DFT results

At the PBE0-D3(BJ)/SMD//B3LYP-D4 level, the Sn-O bond-breaking step in wet etching of a tin-oxo resist by aqueous HBr (cluster model Sn(CH3)(OH)2-OSn(OH)2CH3) (microsolvated by 3 additional H2O, c(preassociated etchant) = 1 mol/L, entering ligand first adds to the metal center) (remark: this method missed its lab check; no saddle was found, so a constrained structure stands in for it; includes the metal's uptake of water; the metal may hold too few waters; forms with a further bridge, which can be much lower, were left out) shows a Gibbs free energy of TS2 (Sn–O bond cleavage) relative to the separated reactants at 25 °C of -15.7 kJ/mol.
According to r2SCAN-D4/SMD//B3LYP-D4, the aqueous cleavage of the B-O bond of B(OH)2-OSi(OH)3 (a cluster model of borosilicate glass) by water (helped by ethylenediamine) (3 additional explicit H₂O, etchant at 1 mol L⁻¹, associative reaction path) (remark: this method missed its lab check; in ωB97M-V/SMD it lies below a neighboring minimum, so is no barrier from that side) has a Gibbs free energy of TS2 (2 H transfers) relative to the separated reactants at 25 °C of 5.6 kJ/mol.
At the PBE0-D3(BJ)/SMD//B3LYP-D4 level, neutral Si–Ge bond hydrolysis in SiH(SiH3)2–GeH3 (SiGe cluster model) in water (direct mechanism in pure water, no adduct, 3 extra explicit H2O) (remark: this method missed its lab check; in ωB97M-V/SMD it lies below a neighboring minimum, so is no barrier from that side) shows a Gibbs energy ΔG of transition state 2 (transfer of hydrogen) relative to the infinitely separated reactants at 25 °C of 128.9 kJ/mol.
At the ωB97M-V/SMD//B3LYP-D4 level, the aqueous cleavage of the Si-O bond of Si(OSiH3)(CH3)2-OSiH3 (a cluster model of a low-k organosilicate) by acid hydrolysis with H3O⁺ (3 further explicit waters, etchant at 1 mol/L, associative path) (remark: this method missed its lab check; in ωB97M-V/SMD it lies below a neighboring minimum, so is no barrier from that side; probably too high, as the hydronium must stay beside the bond) shows a Gibbs free energy of TS2 (Si–O bond cleavage) relative to the separated reactants at 25 °C of 79.7 kJ/mol.
According to PBE0-D3(BJ)/SMD//B3LYP-D4, acidic Ga–As hydrolysis (cluster: Ga(OH)2(H2O)-AsH2, model for: GaAs, etchant: aq. H3O⁺) (3 extra explicit H2O, [etchant] = 1 M, hydrolysis pathway) (remark: this method missed its lab check; in ωB97M-V/SMD it lies below a neighboring minimum, so is no barrier from that side; includes the metal's uptake of water; the metal may hold too few waters) has a Gibbs free energy of TS2 (Ga–As bond cleavage) relative to the separated reactants at 25 °C of 10.9 kJ/mol.
According to PBE0-D3(BJ)/SMD//B3LYP-D4, the aqueous cleavage of the Si-N bond of Si(CH3)2(NH2)-NHSiH3 (a cluster model of SiCN) by HF (3 further explicit waters, etchant at 1 mol/L, associative path) (remark: this method missed its lab check; in ωB97M-V/SMD it lies below a neighboring minimum, so is no barrier from that side) has a Gibbs energy ΔG of transition state 2 (transfer of hydrogen) relative to the infinitely separated reactants at 25 °C of 20.7 kJ/mol.
According to ωB97M-V/C-PCM//B3LYP-D4, aqueous Si–N bond cleavage in Si(NH2)3-NHSi(OH)3 (Si3N4 cluster model) by H2O with the assistance of H3PO4 (3 additional explicit H₂O, etchant at 1 mol L⁻¹, associative reaction path) (remark: this method missed its lab check; in ωB97M-V/SMD it lies below a neighboring minimum, so is no barrier from that side) has a Gibbs free energy of TS2 (2 H transfers) relative to the separated reactants at 25 °C of -29.8 kJ/mol and a Gibbs energy of the seventh transition state relative to the separated reactants (H transfer, 25 °C) of -62.6 kJ/mol.
According to LC-ωPBE-D3(BJ)/SMD//B3LYP-D4, the aqueous cleavage of the Si-N bond of Si(NH2)2-NH in the ring Si(NH2)2NH(SiH2NH) (a cluster model of silicon nitride) by HF with H3O⁺ (3 more waters included explicitly, 1 mol dm⁻³ etchant with its components already associated, proceeds associatively) (remark: this method missed its lab check; in ωB97M-V/SMD it lies below a neighboring minimum, so is no barrier from that side) has a Gibbs energy ΔG of transition state 2 (transfer of hydrogen) relative to the infinitely separated reactants at 25 °C of -68.6 kJ/mol.
According to LC-ωPBE-D3(BJ)/SMD//B3LYP-D4, the aqueous cleavage of the Si-Si bond of Si(BH3⁻)(SiH3)(OH)-SiH3 (a cluster model of silicon with boron) by water (direct mechanism in pure water, no adduct, 3 extra explicit H2O) (remark: this method missed its lab check; in ωB97M-V/SMD it lies below a neighboring minimum, so is no barrier from that side) has a Gibbs free energy of TS2 (2 H transfers) relative to the separated reactants at 25 °C of 97.2 kJ/mol.
According to DLPNO-CCSD(T)/CBS//B3LYP-D4 plus ωB97M-V/SMD solvation, wet-chemical oxidation by aqueous HO2⁻ of the Si-H bond in SiHF2-H (stepwise oxidative pathway, 1 M etchant, 3 added explicit waters) (remark: this method missed its lab check; in ωB97M-V/SMD it lies below a neighboring minimum, so is no barrier from that side) has a Gibbs free energy of TS2 (2 H transfers) relative to the separated reactants at 25 °C of 14.7 kJ/mol.
According to r2SCAN-D4/SMD//B3LYP-D4, the aqueous reaction of HCl with B(OH)2-OSi(OH)3 (a model cluster for borosilicate glass) that breaks the B–O bond (3 more waters included explicitly, 1 mol dm⁻³ etchant with its components already associated, proceeds associatively) (remark: this method missed its lab check; in ωB97M-V/SMD it lies below a neighboring minimum, so is no barrier from that side) has a Gibbs energy ΔG of transition state 2 (transfer of hydrogen) relative to the infinitely separated reactants at 25 °C of 75.3 kJ/mol.
At the ωB97M-V/SMD//B3LYP-D4 level, the aqueous cleavage of the Si-Si bond of SiF-Si under the dimer of a nine-atom cage cut from Si(100) and capped with H (a cluster model of silicon) by F⁻ (3 additional explicit H₂O, etchant at 1 mol L⁻¹, associative reaction path) (remark: this method missed its lab check; no saddle was found, so a constrained structure stands in for it) shows a ΔG(TS2, Si–Si cleavage) vs. separated reactants at 25 °C of 51.2 kJ/mol and a free-energy change at 25 °C on going from the isolated reactants to the third transition state (formation of the Si-O bond) of 62.6 kJ/mol.
At the LC-ωPBE-D3(BJ)/SMD//B3LYP-D4 level, the aqueous cleavage of the Si-N bond of Si(NH2)3-NHSiH3 (a cluster model of silicon nitride) by NH2OH (by its O) (3 additional explicit H₂O, etchant at 1 mol L⁻¹, associative reaction path) (remark: this method missed its lab check; in ωB97M-V/SMD it lies below a neighboring minimum, so is no barrier from that side) shows a Gibbs energy ΔG of transition state 2 (transfer of hydrogen) relative to the infinitely separated reactants at 25 °C of 41.0 kJ/mol.
At the ωB97M-V/C-PCM//B3LYP-D4 level, the aqueous oxidation of the Si-H bond of Si(OSiH3)(SiH3)2-H (a cluster model of silicon's native oxide) by HO2⁻ (stepwise oxidative pathway, 1 M etchant, 3 added explicit waters) (remark: this method missed its lab check; probably too high, as this functional overestimates saddles with a long O-O bond) shows a TS2 free energy at 25 °C referenced to infinitely separated reactants (H-O bond making, Si-H and O-O bond breaking) of 48.2 kJ/mol.
At the ωB97M-V/C-PCM//B3LYP-D4 level, the aqueous scission of the silicon–oxygen bond in Si(OSiH3)3-OSiH3 (a molecular model for SiO2) by HF in the presence of H3O⁺ (3 more waters included explicitly, 1 mol dm⁻³ etchant with its components already associated, proceeds associatively) (remark: this method missed its lab check; in ωB97M-V/SMD it lies below a neighboring minimum, so is no barrier from that side) shows a Gibbs energy ΔG of transition state 2 (transfer of hydrogen) relative to the infinitely separated reactants at 25 °C of 83.4 kJ/mol and a Gibbs free energy of TS3 (Si-O bond cleavage) relative to the separated reactants at 25 °C of 58.7 kJ/mol.
According to r2SCAN-D4/SMD//B3LYP-D4, aqueous Si–N bond cleavage in Si(NH2)3-NHSi(NH2)3 (Si3N4 cluster model) by H2O with the assistance of H3PO4 (3 additional explicit H₂O, etchant at 1 mol L⁻¹, associative reaction path) (remark: this method missed its lab check; in ωB97M-V/SMD it lies below a neighboring minimum, so is no barrier from that side) has a Gibbs energy ΔG of transition state 2 (transfer of hydrogen) relative to the infinitely separated reactants at 25 °C of -45.5 kJ/mol.